First-principles data

ωB97M(2)//PBE0-D3(BJ) run on gas-phase reaction P(OtBu)3 + NH3 → P(NH2)(OtBu)2 + tBuOH (remark: not checked against measurements; the barrier from the reactants' complex may be much higher) finished: one-step enthalpic barrier at 298 K, measured from the isolated reactants = 153.8 kJ/mol
optB88-vdW//PBE0-D3(BJ) run on gas-phase reaction HMe-amd → CH3NCCH2 + CH3NH2, HMe-amd: N,N'-dimethylacetamidine (remark: the same calculation in ωB97M-V missed its lab check on main-group barriers) finished: activation enthalpy at 298 K (one step) = 289.8 kJ/mol
PBE0-D3(BJ)//ωB97X-D3(BJ) run on the gas-phase abstraction SiCl(CH3)3 + H → SiCl(CH2)(CH3)2 + H2 (remark: the same calculation in ωB97M-V missed its lab check on activation energies) finished: Δ‡H at 298 K (doublet PES, referenced to separated reactants) = 26.1 kJ/mol
ωB97M-V//ωB97X-D3(BJ) run on gas-phase oxidative addition Ru(chd)(CO)2 + NH3 → RuH(NH2)(chd)(CO)2, chd: 1,3-cyclohexadiene (remark: this method missed its lab check on activation energies; part of the path wasn't followed, so the barrier may be higher) finished: enthalpic barrier at 298 K from infinitely separated reactants along the singlet reaction path = 90.6 kJ/mol
CCSD(T)//PBE0-D3(BJ) run on gas-phase reaction Ru(EtCp)(dmpd) + H2O → Ru(dmpd)(OH) + EtCpH, dmpd: 2,4-dimethylpentadienyl (remark: not checked against measurements; the saddle lies below the separated products; the barrier from the reactants' complex may be much higher) finished: one-step enthalpic barrier at 298 K, measured from the isolated reactants = 182.8 kJ/mol
ωB97M(2)//PBE0-D3(BJ) run on gas-phase reaction HfCp2Cl2 + NH3 → HfCpCl2(NH2) + CpH (remark: not checked against measurements; the barrier from the reactants' complex may be much higher) finished: one-step enthalpic barrier at 298 K, measured from the isolated reactants = 140.2 kJ/mol
CCSD(T)//PBE0-D3(BJ) run on gas-phase reaction SbH2(nPr) → SbH3 + propene (remark: not checked against measurements) finished: enthalpy of activation at 298 K (one step) = 235.2 kJ/mol
r2SCAN-D4//PBE0-D3(BJ) run on the gas-phase reaction Si(nPr)(OMe)3 + HF → Si(nPr)F(OMe)2 + MeOH (remark: not checked against measurements; the barrier from the reactants' complex may be much higher) finished: one-step enthalpic barrier at 298 K, measured from the isolated reactants = 37.9 kJ/mol
PBE0-D3(BJ)//ωB97X-D3(BJ) run on gas-phase oxidative addition of H2O to Rh(CH2CHCH2)(CO)2 to form RhH(CH2CHCH2)(OH)(CO)2 (remark: the same calculation in ωB97M-V missed its lab check on activation energies) finished: enthalpic barrier at 298 K from infinitely separated reactants along the singlet reaction path = 173.9 kJ/mol
PW6B95-D3(BJ)//ωB97X-D3(BJ) run on gas-phase formation of Ga(SiH3)F2 and HF from GaF3 and SiH4 by silylation (remark: not checked against measurements) finished: enthalpic barrier at 298 K from infinitely separated reactants along the singlet reaction path = 108.2 kJ/mol
ωB97M-V//ωB97X-D3(BJ) run on reaction of SiH(CH3)3 with HI to form SiHI(CH3)2 and CH4 in the gas phase (remark: this method missed its lab check on activation energies) finished: enthalpic barrier at 298 K from infinitely separated reactants along the singlet reaction path = 135.2 kJ/mol
PW6B95-D3(BJ)//ωB97X-D3(BJ) run on gas-phase oxidative addition of HCl to Ru(CH2CHCHCH2)(CO)2 to form RuH(CH2CHCHCH2)Cl(CO)2 (remark: the same calculation in ωB97M-V missed its lab check on activation energies; part of the path wasn't followed, so the barrier may be higher) finished: enthalpic barrier at 298 K from infinitely separated reactants along the singlet reaction path = -16.2 kJ/mol
PW6B95-D3(BJ)//ωB97X-D3(BJ) run on reaction of Rh(CH2CHCH2)(CO)2 with CH3OH to form Rh(CH3O)(CO)2 and CH3CHCH2 in the gas phase (remark: the same calculation in ωB97M-V missed its lab check on activation energies; the saddle lies below the separated products) finished: enthalpic barrier at 298 K from infinitely separated reactants along the singlet reaction path = 61.7 kJ/mol
PBE0-D3(BJ) run on the gas-phase reaction Al(C2H5)I2 → AlHI2 + C2H4 (remark: the same calculation in ωB97M-V missed its lab check on main-group barriers; the saddle lies below the separated products) finished: activation enthalpy at 298 K (one step) = 140.5 kJ/mol, activation entropy at 298 K and 1 bar (one step) = -18 J/(mol K)
r2SCAN-D4//ωB97X-D3(BJ) run on gas-phase reaction Si(CH3)3(OCH3) + Si(O)(OSiH3)3 → Si(CH2)(CH3)2(OCH3) + Si(OH)(OSiH3)3, second reactant: a molecular model of a non-bridging oxygen, which is an Si-O radical; surface modeled: silica (remark: not checked against measurements) finished: Δ‡H at 298 K (doublet PES, referenced to separated reactants) = -43.1 kJ/mol
ωB97M-V in PySCF run on gas-phase reaction CoCl2(tmeda) + H2 → CoHCl(tmeda) + HCl, tmeda: tetramethylethylenediamine (remark: not checked against measurements; the saddle lies below the separated products; oxidative addition wasn't searched) finished: one-step enthalpic barrier at 298 K, measured from the isolated reactants = 124.6 kJ/mol